La$_2$MgCu$_4$Si$_3$ (space group P-4m2, #115) by r2SCAN => unscreened intraband plasma energy 4.13 eV, unscreened plasma energy (minimum over polarisation directions) 3.64 eV, lowest plasmon energy 14.12 eV, fraction of incident sunlight absorbed by an opaque specimen 46 %, visible transmittance T$_{vis}$ at a film thickness of 10 nm 28 %, width of the hyperbolic frequency range 0.00 eV
Ca$_8$SbAs$_5$ (space group I-4, #82) by r2SCAN+rVV10 => shear modulus of elasticity 23.0 GPa, Young's modulus E 59.7 GPa, ν 0.30, calculated density 3.75 g/cc, inverse volume compressibility 48.5 GPa, A^U 1.1